Relaxed structures from a DFT study of Ti at the Σ5 (310)[001] symmetric tilt grain boundary in fcc Al

They can include metastable forms and reference structures, such as a clean host or a free molecule. Learned potentials proposed many of the starting structures, and made any amorphous part.

A bicrystal and its third vector (Al175Ti), relaxed in r2SCAN:
176
Lattice="7.9893 6.3161 0.0066 -7.9893 6.3161 0.0065 0.0002 0.0298 28.5585" pbc="T T T"
Al 1.007 2.937 0.008
Al -4.99 7.191 0.008
Al 1.008 9.254 0.008
Al -2.987 5.418 1.28
Al 1.01 5.425 1.29
Al 5.002 5.423 1.282
Al 1.006 11.741 1.29
Al -0.99 3.478 1.786
Al 3.007 3.481 1.782
Al -0.992 9.797 1.782
Al 3.005 9.794 1.793
Al -2.987 7.897 2.35
Al 1.005 1.58 2.375
Al 1.01 7.896 2.375
Al 5.002 7.893 2.37
Al -4.989 6.032 3.022
Al -0.985 6.032 3.022
Al 3.002 6.031 3.036
Al 7.002 6.031 3.029
Al -2.987 4.1 3.705
Al 1.008 4.098 3.714
Al 5.002 4.096 3.695
Al 1.008 10.415 3.714
Al -0.988 2.214 4.278
Al -4.983 8.528 4.274
Al -0.991 8.528 4.268
Al 3.004 8.531 4.284
Al -2.987 6.641 4.916
Al 1.015 6.638 4.945
Al 5.002 6.639 4.931
Al -6.988 6.638 4.951
Al 3.009 4.737 5.565
Al -4.985 4.751 5.553
Al -0.989 4.751 5.553
Al -0.994 11.053 5.565
Al 1.005 2.843 6.196
Al -2.987 2.854 6.186
Al -2.987 9.151 6.173
Al 1.01 9.159 6.196
Al -0.999 0.946 6.82
Al -4.975 7.272 6.821
Al -0.998 7.272 6.814
Al 3.014 7.262 6.827
Al -2.987 5.38 7.453
Al 1.003 5.369 7.478
Al 5.003 5.354 7.463
Al 1.013 11.685 7.478
Al -1 3.479 8.07
Al 3.012 3.472 8.091
Al -0.996 9.788 8.09
Al 3.016 9.795 8.076
Al 1.01 1.575 8.727
Al -2.987 7.906 8.726
Al 1.006 7.891 8.727
Al 5.003 7.901 8.707
Al -4.964 5.994 9.345
Al -1.009 5.994 9.345
Al 3.019 5.969 9.343
Al 6.986 5.969 9.336
Al -2.987 4.091 9.989
Al 0.98 4.09 9.997
Ti 5.003 4.095 9.955
Al 1.036 10.406 9.997
Al -1.008 2.192 10.556
Al -4.966 8.536 10.569
Al -1.007 8.536 10.562
Al 3.024 8.508 10.562
Al 5.003 6.561 11.238
Al -6.98 6.572 11.257
Al -2.987 6.572 11.258
Al 1.007 6.572 11.25
Al -4.963 4.711 11.901
Al -1.011 4.711 11.901
Al 3.031 4.713 11.865
Al -1.015 11.03 11.864
Al -2.987 2.792 12.49
Al 1.004 2.828 12.473
Al 1.012 9.144 12.473
Al -2.987 9.167 12.453
Al -0.978 0.85 13.006
Al -4.973 7.192 13.002
Al -1 7.192 12.995
Al 2.994 7.166 13.013
Al -0.983 3.384 14.26
Al 3.016 3.404 14.262
Al -2.987 5.433 14.338
Al -0.999 9.72 14.262
Al 2.999 9.7 14.267
Al 0.996 5.46 14.44
Al 5.003 5.477 14.443
Al 1.02 11.776 14.441
Al -0.981 0.956 15.574
Al -4.97 7.274 15.576
Al -1.004 7.274 15.57
Al 2.998 7.272 15.581
Al -2.987 2.887 16.065
Al 1.016 2.886 16.064
Al -2.987 9.207 16.084
Al 1 9.203 16.064
Al -4.986 4.782 16.629
Al -0.987 4.782 16.629
Al 3.006 4.781 16.649
Al -0.99 11.097 16.649
Al -2.987 6.647 17.314
Al -6.977 6.652 17.319
Al 1.004 6.652 17.312
Al 5.003 6.655 17.318
Al -0.987 2.269 17.99
Al -4.987 8.581 18.005
Al -0.986 8.581 17.999
Al 3.003 8.585 17.997
Al -2.987 4.151 18.563
Al 1.007 4.152 18.565
Al 5.003 4.151 18.568
Al 1.01 10.469 18.565
Al -4.985 6.04 19.203
Al -0.988 6.04 19.203
Al 3.004 6.043 19.209
Al 7.002 6.043 19.203
Al 1.008 1.622 19.843
Al -2.987 7.934 19.843
Al 1.008 7.938 19.843
Al 5.003 7.938 19.844
Al -0.989 3.525 20.474
Al 3.003 3.526 20.483
Al -0.987 9.842 20.483
Al 3.006 9.841 20.481
Al -2.987 5.426 21.094
Al 1.008 5.424 21.101
Al 5.003 5.425 21.093
Al 1.008 11.74 21.101
Al -0.991 1.001 21.739
Al -0.99 7.318 21.745
Al 3.007 7.317 21.746
Al -4.983 7.318 21.751
Al -2.987 2.9 22.36
Al 1.008 2.899 22.365
Al -2.987 9.216 22.367
Al 1.008 9.215 22.365
Al -4.985 4.802 22.995
Al -0.989 4.802 22.995
Al 3.003 4.803 23.004
Al -0.987 11.119 23.004
Al -6.981 6.697 23.64
Al -2.987 6.696 23.63
Al 1.007 6.697 23.634
Al 5.003 6.698 23.633
Al -0.991 2.272 24.274
Al -4.984 8.586 24.288
Al -0.989 8.586 24.281
Al 3.006 8.588 24.28
Al -2.987 4.158 24.842
Al 5.003 4.158 24.84
Al 1.006 4.154 24.852
Al 1.01 10.471 24.852
Al -4.982 6.088 25.526
Al -0.991 6.088 25.526
Al 3.003 6.088 25.536
Al 7.002 6.088 25.529
Al 1.009 1.637 26.2
Al -2.987 7.952 26.193
Al 1.007 7.953 26.2
Al 5.003 7.951 26.197
Al -0.992 3.532 26.768
Al 3.003 3.534 26.776
Al -0.987 9.85 26.776
Al 3.008 9.848 26.775
Al -2.987 5.476 27.272
Al 1.005 5.474 27.28
Al 5.003 5.474 27.27
Al 1.011 11.79 27.28
Al -0.986 0.912 28.553
Al -2.987 2.967 28.556
Al -0.984 7.221 28.56
Al 3.002 7.228 28.559
Al -2.987 9.286 28.552
